Calculated properties

An O atom (in C8H19O3Ti; bonded to H and Ti, and to Ti of the surface; donating an H bond to O) of the adsorbed product of the step O-Ti(OtBu)3* + H2O → O-Ti(OH)(OtBu)2* + tBuOH (earlier: Ti(OtBu)4 binds at O-H and loses OtBu as tBuOH) on hydroxylated anatase TiO2(001) surface (4.7 terminal OH/nm²) (at a coverage of 0.78/nm²) was studied in PBEsol ΔSCF on r2SCAN+rVV10 geometries (remark: its lab check passed, but had no case like this; the real surface's full reconstruction is left out; the product may have lower forms), where its core-level O 1s binding energy (from the vacuum level of the adsorbate-free surface, calibrated to one measured line) equals 536.82 eV and its core-level O 1s binding-energy shift (relative to the substrate's own line) equals 1.14 eV.
Within r2SCAN ΔSCF on r2SCAN+rVV10 geometries, a C atom (in C10H24N3W; bonded to 3 H and C; one of 6 alike) of reacted W(NtBu)2(NMe2)2 (split into C10H24N3W (on Mo) and C2H6N (on Mo)) on bare (110)-oriented molybdenum surface (at a coverage of 0.65/nm²) (remark: not checked against measurements; other products may be lower) is found to have an initial-state part of the C 1s shift (relative to C bonded to 3 H and C in gaseous W(NtBu)2(NMe2)2, after adding the adsorbate-free surface's work function) of 1.79 eV.